DFT results

Within GGA-PBEsol, a (1 1 0)-oriented AlNiRuTi surface [P4mm] (6.4 Å thick film) is found to have an electron work function of 4.7 eV.

Within GGA-PBE, a (0 0 1)-oriented Ni2MnGe2 surface [Cmcm] (9.9 Å thick film) is found to have an electron work function of 4.7 eV.